- aqueous [Ru(C2H3O2)2(OH)(H2O)3], octahedral, doublet, ligand bound by 2 carboxyl O; ligand, in any protonation state: acetate: B3LYP-D4/C-PCM with no outer waters bond distance d(O–H) for the H with the most positive atomic charge 0.973 Å, zero-point vibrational energy (ZPVE) 503.7 kJ mol⁻¹, coordination number of the Ru center 6
- water-solvated [Ba(HPO4)(H2O)7] complex, distorted dodecahedral, singlet, ligand bound by 1 phosphoryl O, protonated at phosphoryl O; ligand, in any protonation state: phosphate: B3LYP-D4/C-PCM with no outer waters bond distance d(O–H) for the H with the most positive atomic charge 0.970 Å, zero-point vibrational energy (ZPVE) 496.0 kJ mol⁻¹, coordination number of the Ba center 8
- aqueous [TeF5(OH)]²⁻ ion, distorted octahedral, S = 0: B3LYP-D4/C-PCM with no outer waters bond distance d(O–H) for the H with the most positive atomic charge 0.974 Å, zero-point vibrational energy (ZPVE) 51.4 kJ mol⁻¹, coordination number of the Te center 6
- TeO2(C2H4NO2)2(OH)⁻ (aq), distorted octahedral, singlet, ligand bound by 2 amine N and 1 carboxyl O; ligand, in any protonation state: glycinate: B3LYP-D4/C-PCM with no outer waters bond distance d(O–H) for the H with the most positive atomic charge 0.975 Å, zero-point vibrational energy (ZPVE) 419.5 kJ mol⁻¹, coordination number of the Te center 6
- [Ni(C6H5N3)2(H2O)4]2+ (solvent: water), octahedral, triplet, ligand bound by 2 ring N, protonated at ring N ×2; ligand, in any protonation state: benzotriazole: B3LYP-D4/C-PCM with no outer waters bond distance d(O–H) for the H with the most positive atomic charge 0.971 Å, zero-point vibrational energy (ZPVE) 831.1 kJ mol⁻¹, coordination number of the Ni center 6
- La(C3H2O4)2(H2O)7⁻ (aq), tricapped trigonal prismatic, singlet, ligand bound by 2 carboxyl O; ligand, in any protonation state: malonate: B3LYP-D4/C-PCM with no outer waters bond distance d(O–H) for the H with the most positive atomic charge 0.970 Å, zero-point vibrational energy (ZPVE) 730.8 kJ mol⁻¹, coordination number of the La center 9
- Pt(C2HO4)(H2O)3⁺ (aq), square planar, singlet, ligand bound by 1 carboxyl O, protonated at carboxyl O; ligand, in any protonation state: oxalate: B3LYP-D4/C-PCM with no outer waters bond distance d(O–H) for the H with the most positive atomic charge 0.976 Å, zero-point vibrational energy (ZPVE) 306.2 kJ mol⁻¹, coordination number of the Pt center 4
- aqueous [Au(C10H13N2O8)(OH)]⁻, distorted square pyramidal, singlet, ligand bound by 2 amine N and 2 carboxyl O, protonated at carboxyl O; ligand, in any protonation state: ethylenediaminetetraacetate: B3LYP-D4/C-PCM with no outer waters bond distance d(O–H) for the H with the most positive atomic charge 0.972 Å, zero-point vibrational energy (ZPVE) 690.5 kJ mol⁻¹, coordination number of the Au center 5
- Fe(C4H5O6)(H2O)4⁺ (aq), octahedral, quintet, ligand bound by 1 alcohol OH and 1 carboxyl O, protonated at alcohol O, carboxyl O and coordinated alcohol O; ligand, in any protonation state: L-tartrate: B3LYP-D4/C-PCM with no outer waters bond distance d(O–H) for the H with the most positive atomic charge 0.971 Å, zero-point vibrational energy (ZPVE) 528.6 kJ mol⁻¹, coordination number of the Fe center 6
- water-solvated [Sc(C4H3O6)(H2O)4] complex, distorted capped trigonal prismatic, singlet, ligand bound by 1 alcohol O and 2 carboxyl O, protonated at alcohol O; ligand, in any protonation state: L-tartrate: B3LYP-D4/C-PCM with no outer waters bond distance d(O–H) for the H with the most positive atomic charge 0.971 Å, zero-point vibrational energy (ZPVE) 466.3 kJ mol⁻¹, coordination number of the Sc center 7
- Si(C9H6NO)(OH)4⁻ (aq), trigonal bipyramidal, singlet, ligand bound by 1 phenolic O; ligand, in any protonation state: 8-hydroxyquinolinate: B3LYP-D4/C-PCM with no outer waters bond distance d(O–H) for the H with the most positive atomic charge 0.967 Å, zero-point vibrational energy (ZPVE) 493.1 kJ mol⁻¹, coordination number of the Si center 5
- [Rh(NH3)5(H2O)]3+ in water, singlet state, octahedral geometry: B3LYP-D4/C-PCM with no outer waters bond distance d(O–H) for the H with the most positive atomic charge 0.973 Å, zero-point vibrational energy (ZPVE) 592.0 kJ mol⁻¹, coordination number of the Rh center 6
- [La(C4H5O6)(H2O)7]2+ (solvent: water), square antiprismatic, singlet, ligand bound by 1 carboxyl O, protonated at alcohol O ×2 and carboxyl O; ligand, in any protonation state: L-tartrate: B3LYP-D4/C-PCM with no outer waters bond distance d(O–H) for the H with the most positive atomic charge 0.970 Å, zero-point vibrational energy (ZPVE) 717.9 kJ mol⁻¹, coordination number of the La center 8
- water-solvated [ReO3(C4H5O6)(H2O)] complex, distorted octahedral, singlet, ligand bound by 1 alcohol O and 1 carboxyl O, protonated at alcohol O and carboxyl O ×2; ligand, in any protonation state: L-tartrate: B3LYP-D4/C-PCM with no outer waters bond distance d(O–H) for the H with the most positive atomic charge 0.979 Å, zero-point vibrational energy (ZPVE) 368.4 kJ mol⁻¹, coordination number of the Re center 6
- aqueous [Mg(C2H4NO2)(OH)(H2O)3], octahedral, singlet, ligand bound by 1 amine N and 1 carboxyl O; ligand, in any protonation state: glycinate: B3LYP-D4/C-PCM with no outer waters bond distance d(O–H) for the H with the most positive atomic charge 0.970 Å, zero-point vibrational energy (ZPVE) 404.6 kJ mol⁻¹, coordination number of the Mg center 6